Simulation summary

crystal; symmetry; system; functional; remark; result
Mg2La3In4; C2/m; -; PET-MAD-S 1.6 (machine-learned potential); -; bulk elastic modulus 50 GPa
TiWNi2Si2; P21/m; -; HISS; -; theoretical band gap Eg 0.0 eV
Ag7Cu3; #99; -; HSE06 hybrid DFT; doubtful: it includes the strain energy of another functional's geometry; ΔHf 0.0 eV atom⁻¹
RuSeTe(001); #198; 9.2 Å slab; MS0; -; ionisation energy 5.0 eV
UOS (uranium oxysulfide); #129; (100) surface plane, 9.4 Å slab; DFT (PBEsol); doubtful; WF 4.4 eV
NV2Zn; #166; neutral vacant N site, 28-atom supercell; DFT (PBEsol); -; DOS within ~0.4 eV of EF 0.683 states/eV per atom
NiSc3Zn2(110); #123; 4.6 Å slab; PBEsol+DMFT; -; "largest paramagnetic-state d-shell local moment at long times 0.045 Bohr magnetons; largest equal-time local magnetic moment of any d shell 1.018 Bohr magnetons; quasiparticle mass enhancement 1/Z 1.014"
AlAu2Zr3; #227; -; N12; -; ΔHf -0.4 eV atom⁻¹
Au2BaS4Sn(010); #23; 3.8 Å slab; HISS; -; EA 3.5 eV
AsBe13Te12; #2; mid pair; MS-B86bl; doubtful: it includes the strain energy of another functional's geometry; defect–defect interaction energy (negative if attractive) 0.029 eV
La2PtSi2; #12; -; r2SCAN meta-GGA; -; theoretical band gap Eg 0.0 eV
GaGeIr2La; #129; -; DFT (PBEsol); without LO-TO splitting; highest optical phonon frequency at Γ 270 cm-1
AgAuIn2Ni6; #8; -; DFT (PBEsol); -; "mean separation ⟨d⟩ between silver and its 15 closest neighbors 2.835 Å; mean separation ⟨d⟩ between gold and its 15 closest neighbors 2.836 Å"
Ca4NPd2; #139; F-on-N substitution, substituted fraction x = 1/5; r2SCAN+rVV10; -; substitution energy E_sub -4.3 eV
Ir7Rh3; C2/m; (100) surface, 13.5 Å film; DFT-LDA; -; WF 5.2 eV
Nb2Ru; -; slab cut parallel to the (001) plane, ca. 10 Å thick, outermost niobium exchanged for aluminum; HISS; -; theoretical band gap Eg 0.0 eV
NbO7Y3; #20; neutral vacant Nb site, 44-atom supercell; ωB97X; doubtful; theoretical largest Eg near the Fermi energy 4.832 eV
Hf2Ni2Ti; #12; Pd-on-Ni substitution, substituted fraction x = 1/14; r2SCAN meta-GGA; doubtful: the cells may differ in a second way, such as a distortion that only some of them made, so their differences needn't come from the stated change; DOS within ~0.4 eV of EF 1.002 states/eV per atom
Mg4N8Ta3Ti; #166; neutral vacant N site (next to 3 Mg, 2 Ta and 1 Ti), 32-site supercell, all Δμ = 0 relative to the elemental phases; r2SCAN+SOC; doubtful: it includes the strain energy of another functional's geometry; E_f 3.6 eV
Sc2Se3 (scandium(III) selenide); #148; neutral Sc interstitial, 40-atom supercell; r2SCAN meta-GGA; -; maximum change in position of a host atom 0.216 Å
AuKS3; #15; -; HISS; -; "theoretical largest Eg near the Fermi energy 3.220 eV; theoretical HOMO-LUMO gap 3.220 eV"
AgAuSb(110); #216; 13.6 Å slab; optB88-vdW; doubtful: it includes the strain energy of another functional's geometry; surface energy per unit area 0.7 J m-2
Cu2MgSi2Sr; #12; -; HSE06 hybrid DFT; -; theoretical band gap Eg 0.0 eV
K2HF; R-3m; -; HSE06 hybrid DFT; -; me* 0.56 mₑ